{"formula": "Nb-W compound NbW", "sg": "R-3m", "xc": "WC", "remark": "doubtful: it includes the strain energy of another functional's geometry", "relative total energy (Cmme phase taken as zero) [meV atom⁻¹]": 466.7}